At the r2SCAN level, PdAuAg6In4 (Cm) shows a DOS within ~0.4 eV of EF of 0.286 states/eV per atom.
At the HSE06@PBE level, a nanosheet of HfS2 shows a theoretical smallest valence-to-conduction band gap at the same k-point of 3.182 eV.
According to r2SCAN, a nanosheet of Bi2Al2As3Cl3 (remark: doubtful) has an E_vac − E_VBM of 5.49 eV.
At the PBE level, ScTaO4 (No. 115) (at 2.5 GPa) shows an orientationally averaged effective hole mass (harmonic average) of 1.158 m_0.
At the r2SCAN+rVV10 level, Ge2Ti2Te5 (No. 164) (remark: doubtful: it includes the strain energy of another functional's geometry) shows an E_f of -0.36 eV/atom.
At the r2SCAN level, CuFe3O2F6 (No. 14) shows a maximum site-projected spin moment of 4.100 μ_B.
According to AM05, Ge7C (No. 215) (+1.5% biaxial strain in the (001) plane) has a DOS within ~0.2 eV of EF of 0.090 states/eV per atom.
At the LDA level, Mg6ZnSn (No. 123) shows an average volume per atom of 20.8 Å^3/atom.
According to MACE-MPA-0 (machine-learned potential), HfVH3 (Cmcm) (remark: without LO-TO splitting) has a top zone-centre optical mode of 1589 cm^-1.
According to PBE+D3(BJ), WTaS4 (No. 187) has a lowest zone-centre optic mode frequency (negative when imaginary) of 25.09 cm^-1.
At the PBE+D3(BJ) level, Al4P3As (R3m) shows an orientationally averaged effective hole mass (harmonic average) of 0.348 m_0, a Voigt–Reuss–Hill shear modulus of 46.71 GPa, a Young's modulus (Voigt–Reuss–Hill average) of 118.2 GPa, an elastic tensor component C11 of 155.6 GPa and an elastic tensor component C12 of 52.92 GPa.
According to PBEsol, a nanosheet of AlInSeTe2 has an average nearest-neighbor distance ⟨dNN⟩ of 2.768 Å, a vertical height h between the lowest and highest atoms of 6.560 Å, a cell parameter a of 3.954 Å and a ⟨d⟩ from the Al site to its 6 NNs of 2.749 Å.